fluorinated β-Ga2O3(010) with 11.6 F/nm², top Ga atom (originally bonded to 3 F and 2 O) carrying 3 acac (the surface has 3 F fewer), 1.37 nm² cell / r2SCAN+rVV10 (remark: a state may be metastable; crowded by its periodic images; the surface is metastable, as it has a lower form) / Bader charge of the Ga atom: 2.11 e / total Bader charge of the ligands: -1.64 e / outward displacement of the Ga atom: 0.17 Å / length of the Ga atom's shortest bond to the surface: 1.85 Å / number of the Ga atom's remaining bonds to the surface: 3